Simulation summary

PBEsol run on rhenium adatom on graphene (remark: the same calculation in r2SCAN+rVV10 missed its lab check on metal adatoms; functionals disagree on its spin) finished: E_ads (vs. isolated atom, negative = bound) = -0.761 eV
r2SCAN+rVV10 run on a single Al adatom on bare RuO2(110) (remark: this method missed its lab check on metal adatoms; the slab's magnetism may be an artefact) finished: E_ads (vs. isolated atom, negative = bound) = -4.953 eV
PBEsol run on a single Cr adatom on bare GaN(10-10) (remark: the same calculation in r2SCAN+rVV10 missed its lab check on metal adatoms; the adatom is metastable, as it's lower once it enters or rearranges the surface) finished: E_ads (vs. isolated atom, negative = bound) = -2.296 eV
HSE06+D3(BJ)//r2SCAN+rVV10 run on lone F adatom on an octahedrally coordinated (1T) PtS₂ monolayer (remark: not checked against measurements) finished: E_ads (vs. isolated atom, negative = bound) = -1.546 eV
RPBE run on isolated W adatom on 2 ML of pseudomorphic Nb on Mo(110) (remark: the same calculation in r2SCAN+rVV10 missed its lab check on metal adatoms; the added element's arrangement is assumed) finished: E_ads (vs. isolated atom, negative = bound) = -5.085 eV
rev-vdW-DF2 run on Ge_1 on clean RuAl(110) (remark: not checked against measurements) finished: E_ads (vs. isolated atom, negative = bound) = -5.038 eV
PBEsol run on Ti adatom on Nb(100) (remark: the same calculation in r2SCAN+rVV10 missed its lab check on metal adatoms; functionals disagree on its spin) finished: E_ads (vs. isolated atom, negative = bound) = -5.637 eV
RPBE run on Sn adatom on Ir(111) (remark: the same calculation in r2SCAN+rVV10 missed its lab check on metal adatoms) finished: E_ads (vs. isolated atom, negative = bound) = -4.079 eV
PBEsol run on Rh adatom on Pd(111) (remark: the same calculation in r2SCAN+rVV10 missed its lab check on metal adatoms) finished: E_ads (vs. isolated atom, negative = bound) = -4.362 eV
rev-vdW-DF2 run on a single Co adatom on bare β-Si3N4(0001) (remark: the same calculation in r2SCAN+rVV10 missed its lab check on metal adatoms; the adatom is metastable, as it's lower once it enters or rearranges the surface; the surface is metastable, as it has a lower form) finished: E_ads (vs. isolated atom, negative = bound) = -4.527 eV
r2SCAN+rVV10 run on Zr adatom on Pt(100) (remark: this method missed its lab check on metal adatoms) finished: E_ads (vs. isolated atom, negative = bound) = -9.258 eV
PBEsol run on Hf adatom on Rh(111) (remark: the same calculation in r2SCAN+rVV10 missed its lab check on metal adatoms) finished: E_ads (vs. isolated atom, negative = bound) = -8.242 eV
PBEsol run on a single Ag adatom on monolayer MoS2 under 3% of biaxial tension (remark: the same calculation in r2SCAN+rVV10 missed its lab check on metal adatoms) finished: E_ads (vs. isolated atom, negative = bound) = -0.871 eV
rev-vdW-DF2 run on a single Cu adatom on monolayer h-BN under 3% of biaxial tension (remark: the same calculation in r2SCAN+rVV10 missed its lab check on metal adatoms) finished: E_ads (vs. isolated atom, negative = bound) = -0.414 eV
RPBE run on B adatom on Fe(100) (remark: not checked against measurements) finished: E_ads (vs. isolated atom, negative = bound) = -6.492 eV
HSE06+D3(BJ)//r2SCAN+rVV10 run on Pt_1 on clean MgO(100) (remark: the same calculation in r2SCAN+rVV10 missed its lab check on metal adatoms) finished: E_ads (vs. isolated atom, negative = bound) = -2.588 eV
RPBE run on Ni adatom on Al(110) (remark: the same calculation in r2SCAN+rVV10 missed its lab check on metal adatoms; the adatom is metastable, as it's lower once it enters or rearranges the surface) finished: E_ads (vs. isolated atom, negative = bound) = -4.732 eV
rev-vdW-DF2 run on a single Cr adatom on bare NiAl(110) (remark: the same calculation in r2SCAN+rVV10 missed its lab check on metal adatoms) finished: E_ads (vs. isolated atom, negative = bound) = -2.536 eV
RPBE run on a single Ni adatom on bare CoSi2(111), ending in a Si-Co-Si trilayer (remark: the same calculation in r2SCAN+rVV10 missed its lab check on metal adatoms) finished: E_ads (vs. isolated atom, negative = bound) = -5.018 eV
RPBE run on single Zn atom adsorbed on the pristine β-Mo₂N(001) surface (remark: the same calculation in r2SCAN+rVV10 missed its lab check on metal adatoms) finished: E_ads (vs. isolated atom, negative = bound) = -0.827 eV
RPBE run on isolated Pt adatom on Co(0001) under 3% biaxial tensile strain (remark: the same calculation in r2SCAN+rVV10 missed its lab check on metal adatoms) finished: E_ads (vs. isolated atom, negative = bound) = -4.508 eV
r2SCAN+rVV10 run on isolated Pd adatom on H-covered Ru(0001) (1 ML H, fcc sites) (remark: this method missed its lab check on metal adatoms) finished: E_ads (vs. isolated atom, negative = bound) = -3.396 eV
r2SCAN+rVV10 run on S adatom on Zr(0001) (remark: not checked against measurements; the slab's magnetism may be an artefact) finished: E_ads (vs. isolated atom, negative = bound) = -6.930 eV
r2SCAN+rVV10 run on Fe adatom on Ta(110) (remark: this method missed its lab check on metal adatoms; functionals disagree on its spin) finished: E_ads (vs. isolated atom, negative = bound) = -4.385 eV